Computed values

[r2SCAN] Ta₃W₂Os (010) surface in Cmmm: vacuum work function = 4.68 eV
[r2SCAN] Nb3Mo in P4/mmm, (114) surface: vacuum work function = 3.76 eV
[r2SCAN] Ba₅Ag₂Au₂ (310) surface in Cmce: vacuum work function = 2.44 eV
[r2SCAN] Lu₂Co₃Al (0001) surface in R-3m: vacuum work function = 3.12 eV
[r2SCAN] YZrMn₄Ge₄ (103) surface in P4/mmm: vacuum work function = 4.04 eV
[r2SCAN] Nb2ReMn3 in P63/mmc, (21-30) surface: vacuum work function = 3.92 eV
[r²SCAN+rVV10] Ni₂SbTe₂ (0001) surface in P6₃/mmc, non-spin-polarized: vacuum work function = 4.88 eV
[PBEsol] Ca₇Ga₃N₂ (110) surface in Cmmm: vacuum work function = 2.92 eV